We ran PBE+D3+U on MgCdZn$_2$O$_4$ (010) (space group Cm) (8.4 Å thick) (remark: doubtful: it includes the strain energy of another functional's geometry) and found that its surface formation energy is 1.15 J m⁻².